DFT results

r2SCAN meta-GGA run on MgSiAs2 (magnesium silicon arsenide) (Pna21), (1 1 0) surface plane (remark: may be polar) finished: E_surf = 0.72 J m⁻²
G0W0 from r²SCAN, with spin-orbit coupling where it matters, averaged at 300 K, over all directions run on HgTiO3 (mercury titanate) (R-3) finished: mean G₀W₀ electron effective mass = 0.63 m0
AMSET without the carriers' screening of phonons (r²SCAN's bands fitted to HSE06's, with spin-orbit coupling) run on Sn3Au3Pt2Sc5Sb2 (Imm2), temperature: 300, bands: hse06, carriers: holes, doping: 19 finished: S (AMSET, p = 10¹⁹ cm⁻³, T = 300 K) = 278 μV/K, maximum p-type power factor at room temperature from AMSET = 40.9 μW/(cm K²), peak thermoelectric power factor (PF) for holes along the most favorable axis calculated with AMSET at room temperature = 41.7 μW/(cm K²), ratio of the maximum p-type power factor along the best axis to the worst-axis power factor at the same carrier concentration (AMSET, 300 K) = 1.1, dimensionless figure of merit at room temperature, optimized over hole concentration, for an assumed phonon thermal conductivity = 0.75
Boltzmann equation in PET-MAD, on a structure that the potential relaxed and DFT didn't run on Ga2CaGeN4 (Pmn21), temperature: 300 finished: isotropic average of the lattice thermal conductivity κl at room temperature from MLP-based BTE calculations = 25.73 W/(m·K), κL along the highest-κL direction (BTE, MLIP, 300 K) = 30.97 W/(m·K), lattice thermal conductivity along the least conductive direction at room temperature (BTE, machine-learned potential) = 19.99 W/(m·K), anisotropy factor κ_lat(max)/κ_lat(min) at room temperature from the BTE with MLIP force constants = 1.55, κL,avg (300 K, isotopically pure, BTE, MLIP) = 26.61 W/(m·K), mean ratio of phonon linewidth to phonon frequency at room temperature from the Boltzmann equation with MLIP force constants = 0.72 %
r²SCAN+rVV10 run on GaCsTe2 (P41212) finished: K0 = 21 GPa
G0W0 from r²SCAN run on CdSiSb2 (I-42d), start: r²SCAN, carriers: holes finished: mh* (G0W0, lightest direction) = 0.14 m0, G0W0 hole effective mass along the heaviest direction = 0.34 m0, assured hole density-of-states effective mass (G0W0) = 0.22 m0, hole complexity factor (G0W0) = 1.0, assured hole complexity factor (G0W0) = 1.0
Boltzmann equation in PET-MAD, on a structure that the potential relaxed and DFT didn't run on Hf2InLi2N4F (R-3m), temperature: 300 finished: mean ratio of phonon linewidth to phonon frequency at room temperature from the Boltzmann equation with MLIP force constants = 31.17 %
G0W0 from r²SCAN run on HfGe (Cmcm) finished: excited-electron lifetime at 2 eV from one-shot GW = 11.2 fs, G0W0 electron inelastic scattering length at 2 eV = 7.0 nm, G0W0 electron inelastic scattering length at 5 eV = 1.1 nm, G0W0 hole lifetime at 2 eV = 10.6 fs, G0W0 hole inelastic mean free path at 2 eV = 4.4 nm
DFT-LDA run on half-Heusler PtTiSb finished: volume per atom = 19.3 A^3/atom
r2SCAN meta-GGA run on Zr3Sc5LiN9 (Imm2), spin-orbit: if heavy finished: minimum over directions of the phonon-limited resistivity ρ at room temperature (r2SCAN, with SOC correction if any) = 16.53 uOhm cm, resistivity anisotropy ρ_max/ρ_min (r2SCAN, with any spin-orbit correction) = 1.41, phonon-limited resistivity at 77 K from the Ziman formula (r2SCAN, including any spin-orbit correction) = 0.77 uOhm cm, phonon-limited temperature coefficient of resistivity α (300 K) = 0.526 % per K, electron transport relaxation time τtr at room temperature (Drude model, r2SCAN, incl. any SOC correction) = 21.4 fs, unscreened plasma frequency (r2SCAN, spin-orbit corrected where applicable) = 3.38 eV
r2SCAN meta-GGA run on Te2Se (P21212) finished: K0 = 10 GPa
r²SCAN+U run on Ni2K2O3 (I213) finished: shear modulus = 6 GPa, Young's modulus = 16 GPa
r2SCAN meta-GGA run on Al4CuBSe8 (F-43m) finished: frequency increase Δω of the highest Raman mode on a linear contraction of 1% = 15.3 1/cm
r2SCAN meta-GGA run on SnGa2ZnCs4Te8 (P2) finished: shear modulus = 5 GPa, Young's modulus = 14 GPa
r²SCAN+rVV10 run on CrSiS3 (P-1) finished: phonon mean free path at which the normalized cumulative κL reaches 0.5 (BTE with r2SCAN, T = 300 K) = 39.6 nm, proportion of heat-carrying phonon scattering due to four-phonon interactions in an r2SCAN BTE calculation at room temperature = 16.3 %
r2SCAN meta-GGA run on Al (I-43m), no spin finished: shear modulus = 25.6 GPa, Young's modulus = 69.8 GPa; vs measured: Al (Fm-3m): Young's modulus 70 GPa (bulk); Al (fcc, Fm-3m): shear modulus 26.1 GPa (polycrystal)
r2SCAN meta-GGA run on Ag6TlSe (Cmcm) finished: bulk resistivity at room temperature = 14.4 uOhm cm
r2SCAN meta-GGA run on AuGdO3 (Pnma) finished: shear modulus = 28 GPa, Young's modulus = 75 GPa
perturbation theory (r²SCAN) run on CuSbTe2 (Pnma), temperature: 600, bands: hse06, carriers: holes, doping: 19 finished: high-frequency dielectric constant used as input to AMSET = 20.1
HSE06 hybrid DFT run on lanthanum hafnium oxide pyrochlore, temperature: 300 finished: lattice thermal conductivity along the most conductive direction at room temperature from the Boltzmann transport equation with HSE06 = 2.50 W/(m·K), Tr(κL)/3 of the isotope-pure crystal at room temperature from the phonon Boltzmann equation with HSE06 = 2.50 W/(m·K), fraction of the scattering of heat-carrying phonons arising from four-phonon (4ph) processes in an HSE06 Boltzmann transport calculation at room temperature = 12.6 %, Λ at κ_cum/κL = 0.5 (HSE06 phonon BTE, 300 K) = 28.9 nm, HSE06 lattice thermal conductivity in the a direction at room temperature from the phonon BTE = 2.50 W/(m·K), bb component of the lattice thermal conductivity tensor at room temperature (BTE with HSE06 force constants) = 2.50 W/(m·K)
r²SCANh, of the electrons alone, at long wavelengths run on Ti4HgCa3O12 (P42mc) finished: birefringence magnitude = 0.086, index of refraction = 2.364
r²SCAN+rVV10 run on BaCuPH (P4/nmm) finished: shear modulus = 33 GPa, Young's modulus = 83 GPa
r2SCAN meta-GGA run on CsRbGa2TaO9As (P21) finished: shear modulus = 36 GPa, Young's modulus = 90 GPa
HSE06 hybrid DFT run on ScMgLiTeSe2 (R3m) finished: calculated direct gap Eg^dir = 2.31 eV